Sr₄Al₅SiAsO₁₂ (#82) was studied in r²SCAN, where its compression modulus equals 90 GPa.

Ba2Sr4Y3W6N18 (Immm) was studied in r²SCAN, where its compression modulus equals 151 GPa.

Within r²SCAN, CuAg₅Zn₄Ga₂ (#25) is found to have a compression modulus of 100 GPa.

Mo₇Si₁₅BAsO₄₈ (#1) was studied in r2SCAN+U, where its compression modulus equals 112 GPa.

Cu₄Ga₃OsTe₈ (#81) was studied in r²SCAN, where its compression modulus equals 57 GPa.

Within r2SCAN+rVV10, HgSn(BO3)2 (R-3) is found to have a compression modulus of 150 GPa.

Within r2SCAN+U, iron orthotitanate (Fe₂TiO₄) (#12) is found to have a compression modulus of 175 GPa. In experiments on Fe2TiO4 (spinel, Fd-3m), the bulk modulus is 147 GPa.

Zn3BN3 (P63/mmc) was studied in r²SCAN, where its compression modulus equals 140 GPa.